Calculations on the gas-phase dissociative ionization e⁻ + Si(nBu)Cl3 → Si(nBu)Cl2 + Cl⁺ + 2 e⁻ with r2SCAN-D4//ωB97X-D3(BJ) (remark: not checked against measurements) yield a thermochemical threshold Eth(0 K) of 17.71 eV.
Calculations on a Ga atom (bonded to 5 O; 3.36 Å from the defect) at interstitial H (charge -1; as H on metal; nearest metals Zn at 1.6 Å, In at 1.9 Å, In at 3.0 Å, Zn at 3.3 Å and Zn at 3.3 Å) in amorphous oxide with a metal composition of In:Ga:Zn = 2:2:1 with HSE06 on r2SCAN geometries (remark: such values missed their lab check; a learned potential made the glass; usually not the lowest form at this charge; includes a lasting rearrangement of the glass) yield a ⁷¹Ga quadrupolar coupling constant C_Q of 14.0 MHz.
Calculations on the reaction [C2H3N3]* + Ru(tmm)(CO)3 → [C2H3N3]Ru(tmm)(CO)2* + CO (Ru(tmm)(CO)3 = tricarbonyl(trimethylenemethane)ruthenium) at a full inhibitor layer of 1,2,4-triazole (bound by triazole → C2H3N3*; 3.8 per nm²), less one molecule per cell, on clean Ru(0001) (1.57 nm² supercell) with r2SCAN+rVV10 yield a Bader charge of the reacting N atom at the transition state of -1.23 e, a Bader charge of the reacting Ru atom at the transition state of 0.76 e and a Bader charge of the reacting C atom at the transition state of 0.72 e.
Calculations on Si-doped monoclinic ZrO2 (P21/c) with 6.25% of cation sites substituted (epitaxial constraint: polar phase (001), biaxial strain +1%, orientation of lowest energy for this phase, 1 SQS, Zr30Si2O64) with PBEsol (remark: not checked against measurements) yield a shortest lattice parameter of the pseudocubic cell of 5.089 Å, an intermediate pseudocubic lattice parameter of 5.184 Å and a longest edge of the pseudocubic cell of 5.343 Å.